Re at the coincidence interface of Rh(111) with Ti-terminated TiN(111), most stable site, one solute atom per 1.00 nm², matched at 16:13 surface cells, rotated by 13.9°, TiN strained by -0.4% and -0.4% by DFT (r2SCAN) (remark: an idealized interface, with no sites tried inside the TiN) => shortest Re-Rh distance from the solute 2.63 Å, Bader charge of the Re solute 0.62 e, Voronoi volume of the Re solute 13.6 Å³